formula, space group, system, theory, electronic DOS in a window of about ±0.2 eV centered on the Fermi energy [states/eV per atom], mean Fermi speed [10⁵ m/s], total energy per atom referenced to zero strain [meV atom⁻¹]
RuNiCuAl, "P4mm, No. 99", +2% uniaxial deformation along [001], DFT-PBEsol, 0.973, 2.633, 1.523